Simulation summary

Calculations on the bcc W(110)/W(110) interface with 12.3 × 10¹⁴ S atoms/cm² between the two sides (layers listed bottom to top, close-packed directions aligned) with r2SCAN meta-GGA (remark: this method missed its lab check; an idealized interface; a small or negative work is unsure) yield an interface-stack work of separation, weakest plane of 0.08 J/m^2.